DFT results

HSE predicts that the Ti_Ta defect in orthorhombic Cu1 Rb2 Se4 Ta1 [Fddd] (remark: further charges may be stable) has a transition level above valence band (0/-1) of 0.65 eV and a transition level below conduction band (0/-1) of 2.26 eV.
r2SCAN+rVV10 gives tetragonal Ag1 Cu1 Ge1 Hg1 Te4(101) [I-4] (Ag termination above Te and, on the other side, Te termination above Ge) a mean surface energy of 0.50 J/m² and a mean tensile surface stress averaged over directions of 0.3 N/m.
HSE predicts that a randomly substituted solid solution of Cu2MgSiSe1.5S2.5 [Pmn21] has a theoretical band gap with spin-orbit coupling of 2.67 eV and a theoretical gap bowing of 0.13 eV.
r²SCAN gives tetragonal Co1 Gd1 Si3(100) [I4mm] (Co1 Gd1 Si3 termination above Co1 Gd1 Si3) a tensile surface stress averaged over directions of 2.2 N/m.
r2SCAN+rVV10 gives tetragonal Cu2 Eu1 K1 Te4(100) [P4mm] (KCuTe2 termination above EuCuTe2 and, on the other side, EuCuTe2 termination above KCuTe2) a mean surface energy of 0.48 J/m² and a mean tensile surface stress averaged over directions of 0.4 N/m.
r²SCAN predicts that the neutral V_Ba defect in rhombohedral Ba1 Cu1 F6 [R-3m] (Ba-rich) (remark: Another defect let the crystal relax to a form that is 7 meV per atom lower, so the crystal may be unstable, though in a metal so small a gain may come from the sampling of k-points) has a formation energy of 14.31 eV.
DD-RSH-CAM predicts that the O_N defect in α-silicon nitride [P31c] (Wyckoff 6c, x = 0.0, y = 0.69, z = 0.04) has a transition level above valence band (+1/-1) of 4.82 eV and a transition level below conduction band (+1/-1) of 2.48 eV.
HSE gives the (0001) surface of Bi4In2S9 [P-3c1] (ending in Bi over 3 S and Bi, from the bulk band edges) an ionization potential of 4.92 eV.
r2SCAN with HSE06 band edges predicts that Ga vacancy in CaGa2O4 [Pna21] (site 4a at 0.15 0.24 0.35) (remark: further charges may be stable) has an emission width at 300 K (hole capture at charge -3) of 0.52 eV.
HSE gives orthorhombic Ba1 F4 Mo1 O1(001) [Pbcm] (a half-occupied layer of O termination above F, from the bulk band edges) an ionization potential of 5.84 eV.
r2SCAN with HSE06 band edges predicts that the Ta_Tb defect in monoclinic terbium tantalate [C2/c] (optimal growth conditions for forming the defect) (remark: further charges may be stable) has a formation energy with Fermi level at valence band top (charge +2) of -6.57 eV, a formation energy with Fermi level at valence band top (charge +1) of -2.62 eV, a formation energy with Fermi level at valence band top (charge 0) of 2.24 eV and a formation energy with Fermi level at valence band top (charge -1) of 7.42 eV.
r2SCAN with HSE06 band edges gives the Zr_Tb defect in orthorhombic Ag2 Er1 Se4 Tb1 [Cmm2] (remark: further charges may be stable; 4f levels left out) a transition level above valence band (+1/0) of 1.20 eV and a transition level below conduction band (+1/0) of 0.62 eV.
r²SCAN predicts that the neutral V_Zr defect in hexagonal Ga1 Ni1 Zr1 [P-62m] (Zr-rich) has a unrelaxed formation energy of 3.98 eV and a change of net moment of 0.0 μB.
r2SCAN+U predicts that a randomly substituted solid solution of VCrO3 [R-3c] has a mean sizes of spin moments in atomic spheres (V) of 1.47 μB and a mean sizes of spin moments in atomic spheres (Cr) of 2.40 μB.
r²SCAN predicts that the (100) surface of orthorhombic Ca2Si [Pnma] (ending in Ca over Ca, from the bulk band edges) has an electron affinity of 1.87 eV.
r2SCAN with HSE06 band edges gives the N_i defect in orthorhombic Mg2 N3 P1 [Cmc21] a zero phonon line (electron capture at charge 0) of 2.95 eV, a relaxation energy (electron capture at charge 0) of 1.58 eV, an emission peak if radiative (electron capture at charge 0) of 1.37 eV and an emission width at 300 K (electron capture at charge 0) of 0.86 eV.